1. Cd2Ge2AsP3 (space group C2): r²SCAN largest Pockels coefficient 5.02 pm/V, largest n3r 198 pm/V, largest n3r over the permittivity along the field 14.1 pm/V
2. LaSi₃N₅ (space group P2₁2₁2₁, no. 19), holes in the valence band: r2SCAN + spin-orbit coupling Seebeck coefficient at 900 K (doping 1e+18 per cm³) 783 μV/K, Seebeck coefficient at 900 K (doping 1e+19 per cm³) 584 μV/K, Seebeck coefficient at 900 K (doping 1e+20 per cm³) 386 μV/K, Seebeck coefficient at 900 K (doping 1e+21 per cm³) 188 μV/K
3. Cu₂MgRh₄S₈ (space group R-3m, no. 166): r2SCAN + spin-orbit coupling (remark: The undoped crystal's own electrons and holes change the coefficient by 10 μV/K or more up to 10¹⁸ per cm³ at 300 K, up to 10²⁰ at 600 K and up to 10²¹ at 900 K, and the second set's often at heavier doping and lower temperature too. Those values, of which some even have their sign reversed, hang on the gap, and on giving electrons and holes the same relaxation time. r2SCAN usually makes a gap too narrow. HSE06 gives these bands a gap of 0.98 eV) undoped Seebeck coefficient (300 K) -315 μV/K, undoped Seebeck coefficient (600 K) -213 μV/K, undoped Seebeck coefficient (900 K) -174 μV/K
4. LaI₃ (space group Cmcm, no. 63): r2SCAN+rVV10 isochoric specific heat at 298 K 0.189 J/(g K)
5. PdPtS₂ (space group Pmna, no. 53): r²SCAN (remark: may be too low, without LO-TO splitting) highest phonon frequency 447 cm-1
6. PrSn3 (space group Pm-3m): r²SCAN plasma energy 7.3 eV, root mean square Fermi speed 1.00 ×10⁶ m/s, coupling weighted logarithmic mean phonon energy 7.1 meV, coupling weighted root mean square phonon energy 8.6 meV, lambda times mean square phonon energy 95 meV², phonon energy below which half of lambda lies 6.5 meV
7. RbUO3Cl (space group P21/m), at 300 K: r²SCAN lattice thermal conductivity within one 100 nm grain (a) 0.54 W/(m K), lattice thermal conductivity within one 100 nm grain (b) 2.0 W/(m K), lattice thermal conductivity within one 100 nm grain (c) 0.33 W/(m K)
8. Ca₃Al₂As₄ (space group C2/c, no. 15): r2SCAN + spin-orbit coupling undoped Seebeck coefficient (900 K) 296 μV/K